{"compound": "Y_Zr–V_O pair at the 180° domain wall lying in the (010) plane of the polar o-phase (Pca2₁) of ZrO2", "system": "tetragonal mode preserved across the wall, polar layers in registry, q = +1, defect pair at (0, 0, 0) and (-0.25, -0.25, -0.25) in the nonpolar parent cell, 3-fold coordinated O site, one pair per 54 Å² of wall", "method": "r2SCAN on r2SCAN+rVV10 geometries", "remark": "not checked against measurements; the defect's form is only metastable; uncorrected for its images' field, which can attract the wall", "size of its energy difference between the two domains [eV]": 0.028}
{"compound": "bare Ru(0001)", "system": "reaction RuO4 → RuO3* + O* at a full inhibitor layer of iodoethane (bound by EtI → C2H4* + I* + ½ H2; 2.5 per nm²), less one molecule per cell,, 1.57 nm² cell", "method": "r2SCAN+rVV10", "remark": "not checked against measurements", "transition-state energy (relative to the separated reactants) [eV]": -5.49, "shift of the transition-state energy by the inhibitor (inhibited less uninhibited surface, each at its best site) [eV]": -0.23, "reaction energy (from the separated reactants to the adsorbed products) [eV]": -5.53}